Calculated properties

* MgSb2I2 (R-3m): HSE06+D3 net moment 0.0 μB per atom
* RhBi3 (Im-3): r2SCAN energy of formation -0.2 eV per atom
* Cu(BF4)F (P2_1/c): r2SCAN+U+rVV10 energy of formation -2.5 eV per atom
* HgGa2Ge2Si4Se2 (P-3m1): r2SCAN+rVV10 bulk modulus 42 GPa
* stannite Ag2ZnGeS4: r2SCAN electronic permittivity by r2SCAN 6.57
* (111)-oriented Rb2SnCl2F2 surface (Pnma): r2SCAN+rVV10 surface energy 0.2 J/m²
* (100)-oriented langbeinite-type Cs2Ni2Mo3O12 surface: r2SCAN+U surface energy 0.5 J/m²
* CsRbMgCd2Te4 (Pbam): r2SCAN+rVV10 volume 37 Å³ per atom
* LiNi2O4 (P4_332): r2SCAN+U shear modulus 72 GPa, Young's modulus 187 GPa
* Pt4InBi2Te (P-6m2): r2SCAN energy of formation -0.4 eV per atom
* TlTaW2Se6 (P-62m), temperature: 300: r2SCAN+rVV10 lattice thermal conductivity in its best direction at 300 K by the Boltzmann equation in r2SCAN 7.51 W/(m K), mean lattice thermal conductivity with one isotope of each element at 300 K by the Boltzmann equation in r2SCAN 5.47 W/(m K), share of the heat-carrying phonons' scattering that is by four-phonon collisions at 300 K by the Boltzmann equation in r2SCAN 13.0 %, free path beyond which half of the heat is carried at 300 K by the Boltzmann equation in r2SCAN 29.0 nm, lattice thermal conductivity along a at 300 K by the Boltzmann equation in r2SCAN 7.51 W/(m K), lattice thermal conductivity along b at 300 K by the Boltzmann equation in r2SCAN 7.51 W/(m K)
* ScAl14N15 (Cmc2_1): r2SCAN (remark: without LO-TO splitting) top optical phonon 907 cm⁻¹
* TaSbO5 (Cc): a calculation of effective masses (r2SCAN on HSE06's structure, without spin-orbit coupling) distance from the electrons' edge to the other spin's 0.00 eV, electrons' distance to the next band at their edge 0.63 eV, holes' least distance to the next band, among the states near their edge 0.10 eV, hole mass in the lightest direction 3.88 mₑ, hole mass in the heaviest direction 17.5 mₑ, distance from the holes' edge to the other spin's 0.00 eV
* Sn5Te7 (C2/m): r2SCAN+rVV10 shear modulus 13 GPa, Young's modulus 35 GPa
* Cs2TlCuO2 (C2/c): r2SCAN+U net moment 0.0 μB per atom
* KSr2BiTi4O12 (Pmm2): r2SCAN volume 12 Å³ per atom